First-principles data

## clean (100) surface of TiN, reaction [C2H6N]* + Mo(CO)6 → [C2H6N]Mo(CO)5* + CO at a full inhibitor layer of bis(dimethylamino)dimethylsilane (bound by SiMe2(NMe2)2 → SiC4H12N* + C2H6N*; 1.1 per nm²), A = 1.78 nm² per cell
rev-vdW-DF2//r2SCAN+rVV10 results
remark: not checked against measurements; an unconfirmed saddle
transition-state energy (relative to the separated reactants): 1.67 eV
activation barrier (from the adsorbed state): 2.10 eV

## amorphous HfO2 with 6.7 OH per 100 Å² of surface, reaction MoO2Cl2 → MoO2Cl* + Cl* at a full inhibitor layer of acetylacetone (enol) (bound by Hacac + OH* → C5H7O2* + H2O; 3.3 per nm²), less one molecule per cell,, A = 1.19 nm² per cell
ωB97M-V//r2SCAN+rVV10 results
remark: not checked against measurements; one patch of a glass that a learned potential made; the inhibitors move aside, over an unknown barrier; the top may be a constrained point on the way into the layer; the top of the way in, as none of the reaction's own was located
transition-state energy (relative to the separated reactants): -0.25 eV
shift of the transition-state energy by the inhibitor (inhibited less uninhibited surface, each at its best site): 1.35 eV